Computed values

1. adsorbate-free Si(001)-(2x1), band of the symmetric Si-H stretch of SiH2 bonded to two Ge (one mode per cell) at the reacting site after the step SiH2(g) → SiH2* (at neighbouring atoms of two dimers in one row (bare Ge and bare Ge)), 2.4 nm² cell: GGA-PBEsol (remark: not checked against measurements; the product may have lower forms) infrared band strength per cell for out-of-plane polarisation 29 km/mol
2. α-cristobalite SiO2(101) with a single-silanol density of 4.9 nm⁻², band of the Si-O stretch of O bonded to Hf and Si (mixed with the Hf-O stretch of O bonded to Hf and Si; one mode per cell) at the reacting site after the step O-H* + HfCl4 → O-HfCl3* + HCl, 1.6 nm² cell: GGA-PBEsol (remark: not checked against measurements; the product may have lower forms) infrared band strength per cell for out-of-plane polarisation 360 km/mol
3. Ge(100)-(2×1), with one OH and one H on each dimer, and every OH on the same side of the row, band of the antisymmetric C-H stretch of CH3 bonded to N (the highest in wavenumber of 3 such; one mode per cell) at the reacting site after the step O-H* + Hf(NEtMe)4 → O-Hf(NEtMe)3* + HNEtMe, 1.3 nm² cell: GGA-PBEsol (remark: not checked against measurements; the product may have lower forms; rough, from few k-points) IR band intensity per simulation cell (sum over both field directions parallel to the surface) 17 km/mol
4. amorphous Si3N4 with 4.3 NH2 and 4.3 NH per nm², band of the bend of NH bonded to two Si (the highest in wavenumber of 3 such; one mode per cell), 1.2 nm² cell: GGA-PBEsol (remark: not checked against measurements; one small patch, and a learned potential made the glass) infrared band strength per cell for out-of-plane polarisation 1.6 km/mol